At the RPBE//rev-vdW-DF2 level, the reaction CH3C(C)CH2* → CH3C(C)CH* + H* on Ru(10-11) (remark: not checked against measurements) shows a ΔrE for separately adsorbed species of -0.47 eV. According to optB88-vdW//rev-vdW-DF2, the reaction CH3CCHCC* → CH3CCH* + C2* on Mo(321) (remark: not checked against measurements) has a ΔrE for separately adsorbed species of -0.62 eV.